magnesium tin nitride (MgSnN2) (P3m1), neutral vacancy on the Mg sublattice, under -2% of biaxial strain in the (0001) plane, 36-atom cell | PBE | mean outward shift of the defect site's first shell of neighbours 0.155 Å | largest shift of a host atom 0.198 Å
Y2TaNbO8 (P2), neutral Nb on the Y site (site 2 of 2), 24-atom cell | PBE | mean outward shift of the defect site's first shell of neighbours -0.030 Å | largest shift of a host atom 0.312 Å
Ta2WMoSe8 (Pmm2), neutral vacancy on the Ta sublattice (site 2 of 2), 24-atom cell | PBE+D3(BJ) | mean outward shift of the defect site's first shell of neighbours 0.003 Å | largest shift of a host atom 0.085 Å
Ga5AlAs6 (P3m1), neutral Al vacancy, 48-atom cell | PBEsol | mean outward shift of the defect site's first shell of neighbours -0.242 Å | largest shift of a host atom 0.345 Å
caesium oxide (Cs2O) (R-3m), neutral vacancy on the Cs sublattice, 36-atom cell | PBE | mean outward shift of the defect site's first shell of neighbours 0.386 Å | largest shift of a host atom 0.419 Å
Li3InGa (R3m), neutral Li on the In site, 35-atom cell | PBEsol | mean outward shift of the defect site's first shell of neighbours -0.022 Å | largest shift of a host atom 0.114 Å
Ga5BAs6 (P3m1), neutral vacancy on the As sublattice (site 4 of 6), 48-atom cell | PBEsol | mean outward shift of the defect site's first shell of neighbours 0.866 Å | largest shift of a host atom 1.167 Å
MoSi4C5 (P3m1), neutral vacancy on the Si sublattice (site 1 of 4), 40-atom cell | r2SCAN | mean outward shift of the defect site's first shell of neighbours 0.201 Å | largest shift of a host atom 0.259 Å